We ran AM05 on the radium selenide RaSe$_{2}$ [No. 15] and found that its calculated E$_{g}$ is 0.70 eV.
We ran EV93 on Al3TaO7 [C2221] and found that its ε$_{∞}$ (isotropic average) is 4.140 and its n$_{∞}$ (orientational average) is 2.035.
When MgSeTe$_{4}$Zn$_{4}$ [No. 160] is calculated with LDA, the CBM effective mass is 0.13 m_e.
We ran HSE06 on B$_{2}$O$_{6}$SnTi [No. 148] and found that its calculated E$_{g}$ is 3.17 eV.
When BIn$_{4}$Sb$_{5}$ [No. 44] ((001) in-plane biaxial strain of +1%, no out-of-plane cell relaxation) is calculated with LDA, the density of states N(E) averaged over approximately E$_{F}$ ± 0.2 eV is 0.050 states/eV per atom.
When SnPb3S3Se [Cm] is calculated with PBEsol, the elastic Debye temperature θ$_{D}$ is 231.3 K.
When the cobalt nickel magnesium carbide CoNi$_{2}$MgC [No. 123] is calculated with OFR2, the atomic volume is 10.7 Å3/atom.
When MoS$_{2}$Se$_{6}$W$_{3}$ [No. 25] is calculated with HSEsol, the calculated E$_{g}$ is 1.19 eV.